| compound | system | theory | remark | net Mo GPC at 400 °C [atoms/nm²] |
|---|---|---|---|---|
| two-step (AB) thermal ALD of Mo on single-crystal Mo(110), A = Mo(CH2CHCH2)4, B = N2H4 | doses: 10 Pa for 2 s then 100 Pa for 10 s, with 5 s purges | a mean-field microkinetic model on r2SCAN+rVV10//rev-vdW-DF2 (worse than guessing on published processes) | this model missed its lab check; the precursor already loosens a ligand as it lands; the model has no sink for the precursor's carbon, so any that stays limits growth; saturation is unsure, as dense layers rebuild the surface; no growth of Mo, with solid MoN favoured; that may be false, as this functional puts deposition too far uphill | 0.00 |